First-principles data

an antiparallel bilayer of GaSe-type InS on SnSe2 in AbC AccA stacking (sites lettered from the bottom, anions in capitals, strained to a common lattice) was studied in rev-vdW-DF2 (remark: not checked against measurements), where its valence band maximum relative to the vacuum above equals -6.199 eV and its conduction band minimum relative to the vacuum above equals -5.474 eV.

A hydroxyl's O at an O vacancy holding two H (charge +2) in amorphous ternary oxide containing indium and zinc in a mole ratio of 5 to 1 was studied in LAK on r2SCAN geometries (remark: such values missed their lab check; a learned potential made the glass; some sites include a lasting rearrangement of the glass), where its size of the quadrupole coupling C_Q of ¹⁷O (mean over 7 sites) equals 5.56 MHz, its size of the quadrupole coupling C_Q of ¹⁷O (lowest of 7 sites) equals 3.80 MHz, its size of the quadrupole coupling C_Q of ¹⁷O (highest of 7 sites) equals 6.57 MHz and its scatter (1σ) of the size of the quadrupole coupling C_Q of ¹⁷O (over 7 sites) equals 1.16 MHz.

Within r2SCAN with a full core hole, an O atom (neighbours Zn at 1.91 Å (which has 4 O), Zn at 1.94 Å (4 O), Zn at 1.96 Å (4 O), Ga at 2.05 Å (4 O)) in amorphous ternary oxide containing gallium and zinc in a mole ratio of 1 to 2 (defect-free quenched configuration #7, spectral broadening 1 eV, measured ZnO peak used as the energy calibration standard) (remark: not checked against measurements; a learned potential made the glass) is found to have a peak cross-section of the O K-edge absorption (1st of 2 peaks) of 1.17 Mb and a peak cross-section of the O K-edge absorption (2nd of 2 peaks) of 0.42 Mb.

Within DD-r2SCAN, the complex formed by Lu incorporated on the Hf sublattice and In incorporated on the Hf sublattice in monoclinic hafnium dioxide (net magnetization 0 μB (q = 0), 1 μB (q = -1)) (remark: one charge is never the lowest (negative U); one vibration describes it poorly; from an extrapolated curve; such values missed their lab check) is found to have a Huang Rhys factor (charge 0, from the geometry of charge -1) of 36.

Within BEEF-vdW on rescaled rev-vdW-DF2 geometries, subsurface interstitial C under the TiN(100) surface (1.4 C atoms/nm², most stable site 2.15 to 4.3 Å deep) (remark: the same calculation in rev-vdW-DF2 missed its lab check on pure metals; a host atom moved far off its site) is found to have an absorption energy (C taken from gaseous CH4 minus 2 H2, negative if exothermic) of 5.90 eV.

polar orthorhombic (Pca21) Hf<sub>0.5</sub>Zr<sub>0.5</sub>O<sub>2</sub> with Y on 12.5% of the cation sites and compensating vacancies on 3.12% of the O sites (on a (001) polar-phase template at 0% epitaxial strain, in its own energetically favored orientation, one Hf<sub>14</sub>Zr<sub>14</sub>Y<sub>4</sub>O<sub>62</sub> quasirandom configuration) was studied in HSE06 on r2SCAN+rVV10 geometries (remark: not checked against measurements), where its highest filled level relative to the polar Pca21 film's (aligned at the anions) equals 0.00 eV and its lowest empty level relative to the polar Pca21 film's (aligned at the anions) equals 0.00 eV.

Within HSE06, interstitial Au in cubic boron monophosphide (remark: a lower state may be missing; not converged with the cell's size; spin-orbit coupling matters here, and is left out; less sure for a partly filled d or f shell; a charge may not be stable; this method missed its lab check) is found to have a transition level above valence band (0/-1) of 1.59 eV and a transition level below conduction band (0/-1) of 0.37 eV.

Ti incorporated on the La sublattice in A-lanthanum(III) oxide (charge 0, spin 1/2, about Cs symmetry, nucleus: O with 5 La at 2.45 to 2.80 Å, 3.35 Å from the atom with the most spin) was studied in r2SCAN on HSE06 geometries, where its quadrupole coupling eQVzz/h of ¹⁷O equals 0.75 MHz and its net spin on the atom (in its Voronoi cell) equals 0.002 electrons.

Within HSE06+D3(BJ), S on O's site near the interface of amorphous HfO2 on monolayer MoS2 (1.2 Å into the amorphous HfO2 from interface 1, at a site bonded to 3 Hf) (remark: one site in one model; a metastable level; includes a wider rearrangement of the stack; not converged with the cell's size; this method missed its lab check) is found to have a transition level above valence band of monolayer MoS2 (+4/+3) of 1.98 eV, a transition level below conduction band of monolayer MoS2 (+4/+3) of 0.14 eV, a transition level above valence band of amorphous HfO2 (+4/+3) of 2.81 eV, a transition level below conduction band of amorphous HfO2 (+4/+3) of 2.75 eV, a transition level above valence band of monolayer MoS2 (+3/+2) of 0.44 eV and a transition level below conduction band of monolayer MoS2 (+3/+2) of 1.68 eV.

Within r2SCAN+rVV10//rev-vdW-DF2, the reaction 5 TaCl5(g) + 7/2 H2(g) + 6 NH3(g) → Ta5N6(s) + 25 HCl(g) (remark: this method missed its lab check, putting depositions too far uphill) is found to have an electronic reaction energy of 11.67 eV, a reaction free energy with each gas at 1 bar (200 °C) of 3.90 eV, a reaction free energy with each gas at 1 bar (300 °C) of 2.65 eV and a reaction free energy with each gas at 1 bar (400 °C) of 1.39 eV.

a shorted capacitor of polar (Pca21) Hf0.5Zr0.5O2 (001) between RuAl(110) electrodes (8 cation planes thick, ordered alloy, CsCl-type RuAl strained to fit the film, abrupt single-domain model, polarization counted from cubic fluorite, with 1/2 F added for each outermost cation at its top interface, polarized toward the top interface) was studied in r2SCAN+rVV10 (remark: not checked against measurements), where its out-of-plane polarization in the film's middle as a share of the bulk's equals 108 %.

Mo(PF<sub>3</sub>)<sub>6</sub> on Mo(110) with 1.7 preadsorbed PF<sub>3</sub> per nm² (supercell area of 1.75 nm²) was studied in rev-vdW-DF2, where its longest Mo-P bond length within the adsorbate equals 2.38 Å and its longest F-P bond length within the adsorbate equals 1.59 Å.

Within LDA, wurtzite GaN with Zn on 8.33% of the cation sites and Zr on 8.33% of the cation sites ((0001) film at +2% biaxial strain, one quasi-random Ga40Zn4Zr4N48 cell) (remark: not checked against measurements) is found to have a longitudinal sound speed along c at open circuit of 7.29 km/s.

Within ωB97M-V/SMD//B3LYP-D4, the third transition state in the aqueous cleavage of the Si-O bond of Si(OH)3-OSO2OH (a cluster model of SiO2 in sulfuric acid) by HO2⁻ (keeping its O-O bond) (3 further explicit waters, etchant at 1 mol/L, associative path; at this point: Si-O breaks) is found to have a Si-O Wiberg bond order (bond to the leaving group) of 0.23, an intrinsic atomic orbital charge on the central Si of 1.89 e and an intrinsic atomic orbital charge on the leaving O of -1.01 e.

K incorporated on the Nb sublattice in B-niobia in #15 (Δμ<sub>i</sub> = 0 for all elements, relative to the elemental phases) was studied in HSE06 (remark: a hybrid suits this metal reservoir poorly; not checked against measurements), where its formation energy with Fermi level in mid gap equals 9.89 eV, its most stable charge with Fermi level in mid gap equals -2 e, its formation energy with Fermi level at valence band top (charge +4) equals 4.34 eV, its formation energy with Fermi level at valence band top (charge +3) equals 5.81 eV, its formation energy with Fermi level at valence band top (charge 0) equals 10.37 eV and its formation energy with Fermi level at valence band top (charge -1) equals 12.03 eV.

Within r2SCAN, Si on C's site near the interface of SiO2 on 4H-SiC(1-100) (2.1 Å into the 4H-SiC from interface 2, at a site bonded to 4 Si) (remark: one site in one model; includes a wider rearrangement of the stack; its depth differs with its charge; the same calculation in HSE06 missed its lab check) is found to have a transition level above valence band of 4H-SiC (+2/0) of 0.38 eV.